Compound; System; Theory; Remark; r(Ru_surf–Co_ads) [Å]
bare RuAl(110) surface; "surface Ru atom (bonded to 6 Al and 4 Ru, and to 2 C and Co of the adsorbate; 0.1 Å above the adsorbate-free surface's top heavy atom) beside reacted dicobalt hexacarbonyl tert-butylacetylene (split into C10H9Co2O4 (on Al and Ru), 2 × CO (on Ru) and H (on Ru)), coverage 1.00 × 10¹⁴ cm⁻²"; r²SCAN+rVV10; other products may be lower; 2.59